First-principles data

| Compound | Symmetry | System | Method | Remark | Result |
|---|---|---|---|---|---|
| francium rubidium bromide Fr4RbBr5 | Immm, #71 | (0 1 0) face, 10.9 Å thick | r2SCAN+rVV10 | - | surface energy γ 0.14 J m-2 |
| Ca-Mg-In compound CaMgIn | Pnma, #62 | (1 0 0) face, 7.7 Å thick | r2SCAN+SOC | - | density of states within about 0.2 eV of the Fermi energy 0.542 states/eV per atom |
| V-Au compound VAu | P21/m, #11 | - | PBEsol+DMFT | - | largest lasting magnetic moment of any d shell in the paramagnetic regime 0.317 μB; max. instantaneous d moment 1.946 μB; mass enhancement factor 1.300 |
| ordered CsRbTe0.5S0.5Se2 | Cm, #8 | - | HSE06 | - | formation energy per atom -0.90 eV/atom |
| tin platinum sulfide Sn4PtS10 | C2/m, #12 | atomically thin sheet, 1 monolayer | LDA | doubtful: it includes the strain energy of another functional's geometry | formation energy per atom -0.52 eV/atom |
| RhSn4 | I41/acd | (110) surface, 4.4 Å film | HSE06 | - | calculated E_g 0.00 eV |
| SrSiV2O8 | P-3 | (10-10) surface, 9.2 Å film | r²SCAN | - | electron affinity (EA) 5.54 eV |
| hafnium niobium molybdenum carbide Hf2NbMoC4 | R3m, #160 | (11-20) face, 6.4 Å thick | AM05 | - | work function Φ 3.41 eV |
| yttrium orthovanadate | Cmcm, #63 | In_Y, 1 in every 6 substituted | r²SCAN | - | lattice parameter along the a axis 5.776 Å; cell parameter along the b axis 8.610 Å; unit-cell parameter c 7.082 Å; ⟨d⟩ from the doped site to its 6 NNs 2.176 Å; change in average atomic volume -1.581 % |
| ordered ZnS0.625Se0.375 | Pmm2, #25 | Ga_Zn (site 4 of 5), 1 in every 16 substituted | HSE06 | - | calculated widest band gap in the vicinity of the Fermi level 1.872 eV; calculated HOMO-LUMO gap 0.000 eV |
| cesium rubidium gold phosphide CsRbAuP | Ama2, #40 | - | WC+SOC | - | calculated E_g 0.85 eV |
| titanium platinum germanide Ti2PtGe2 | P4/mbm, #127 | - | PBEsol | - | C33 201.9 GPa; C44 100.0 GPa; highest zone-center phonon frequency of the computed cell 317.7 cm⁻¹; Poisson's ratio (Hill) 0.287; polycrystalline longitudinal sound velocity 5.392 km/s; polycrystalline transverse sound velocity 2.947 km/s |
| lanthanum silver gold silicide La4AgAu3Si4 | Imm2, #44 | - | r²SCAN | - | compression modulus 91 GPa |
| silver zinc vanadium oxide AgZnVO4 | I-4, #82 | (1 0 0) face, 7.6 Å thick | PBEsol | - | surface energy γ 0.47 J m-2 |
| vanadium aluminum carbide MAX phase | - | - | HSEsol | - | density of states within about 0.4 eV of the Fermi energy 0.397 states/eV per atom |
| potassium cadmium zinc arsenide KCd2Zn2As3 | R-3m, #166 | - | HSE06 | - | formation energy per atom -0.36 eV/atom |
| lead tin selenide PbSn4Se5 | C2/m, #12 | (1 0 0) face, 18.3 Å thick | SG4 | doubtful: the cells may differ in a second way, such as a distortion that only some of them made, so their differences needn't come from the stated change | calculated E_g 0.00 eV |
| BeZn2Se2Te | P3m1 | (11-20) surface, 4.0 Å film | CHGNet 0.3.0 (machine-learned potential) | - | surface energy γ 0.23 J m-2 |
| lithium lanthanum iron oxide LiLa2FeO6 | R-3, #148 | Rh_Fe, 1 in every 4 substituted | vdW-DF-cx | not the ground state; doubtful: it includes the strain energy of another functional's geometry | ΔE_sub 2.63 eV |
| Y-Pt-Pd-In compound Y3PtPd2In3 | P31m, #157 | H_i^{0}, calculated in a cell of 27 atoms | r²SCAN | - | density of states within about 0.4 eV of the Fermi energy 0.568 states/eV per atom |
| Y-Co-Ga compound Y4Co4Ga | C2/m, #12 | - | PBEsol | - | formation energy per atom -0.32 eV/atom |
| zinc cadmium telluride Zn2CdTe3 | Cmc21, #36 | H_i^{0}, calculated in a cell of 36 atoms | PBEsol | doubtful | total spin magnetic moment of the cell 0.250 μB; maximum local spin moment 0.025 μB |
| GeRhTe3 | R-3, #148 | atomically thin sheet, 3L | HSE06+D3 | - | average distance from each atom to its closest neighbor 2.566 Å; z_max − z_min of the atomic positions 16.82 Å; average layer spacing d_avg 6.781 Å |
| Ti-V-Mo-Co compound TiVMoCo | F-43m, #216 | - | MACE-MPA-0 (machine-learned potential) | - | atomic volume 13.7 A^3/atom |